{"compound": "Ge: the Ge(001) surface with 1 O, 2 P and 2 H added, structure 3928f6", "method": "DFT (r2SCAN)", "ΔE vs. initial structure [eV]": -0.94}
{"compound": "vacancy-ordered double perovskite cesium hexabromoplatinate", "method": "r²SCAN+rVV10", "D_calc [g/cc]": 5.26, "energy above the convex hull of competing phases [meV atom⁻¹]": -143, "cohesive energy [eV/atom]": 3.08}
{"compound": "rhombohedral Zr4In3N3", "space_group": "R-3m", "method": "DFT (r2SCAN)", "E_form [eV/atom]": -1.24}
{"compound": "alpha-quartz silica", "system": "start: r²SCAN", "method": "GW (G0W0 from r²SCAN)", "calculated band gap [eV]": 9.75, "experimental value": "band gap = 9.0 eV (quartz, approximate)"}
{"compound": "rhombohedral Al3GaUTh", "space_group": "R3m", "method": "DFT-PBE", "D_calc [g/cc]": 8.40, "energy above the convex hull of competing phases [meV atom⁻¹]": 115, "cohesive energy [eV/atom]": 4.50, "DOS(EF) [per eV per atom]": 1.72}
{"compound": "trigonal Y2O2Se (yttrium oxyselenide)", "space_group": "P-3m1", "system": "V_O", "method": "the study of a defect in DD-RSH-CAM (on r²SCAN's structures)", "DD-RSH-CAM depth of the anion-vacancy donor level below the CBM [eV]": 1.44, "min(ET − EV, EC − ET) for the deepest defect level in DD-RSH-CAM [eV]": 1.56}
{"compound": "Zr2CH", "space_group": "P3m1", "method": "DFT (r2SCAN)", "largest site-resolved magnetic moment [Bohr magnetons]": 0.11, "μ0M [T]": 0.14, "magnitude of the spin polarization at the Fermi level [%]": 66}
{"compound": "Si: the Si(001) surface with 1 N and 3 O added, structure 8e8a16", "method": "PBEsol", "ΔE vs. initial structure [eV]": -4.87}
{"compound": "cubic GaAg9Te2S4", "space_group": "P213", "method": "r²SCAN+rVV10", "average volume per atom [Å³ per atom]": 20.9}
{"compound": "hexagonal Ta2TiB6", "space_group": "P6/mmm", "method": "DFT (r2SCAN)", "E_form [eV/atom]": -0.86}
{"compound": "trigonal Re4HfCe", "space_group": "P-3m1", "method": "DFT-PBE", "D_calc [g/cc]": 16.16, "energy above the convex hull of competing phases [meV atom⁻¹]": 10, "cohesive energy [eV/atom]": 7.24, "DOS(EF) [per eV per atom]": 1.01}
{"compound": "tetragonal IrMnCa2Si2", "space_group": "P-4m2", "method": "DFT (r2SCAN)", "D_calc [g/cc]": 5.37, "energy above the convex hull of competing phases [meV atom⁻¹]": 47, "cohesive energy [eV/atom]": 4.65, "DOS(EF) [per eV per atom]": 0.31}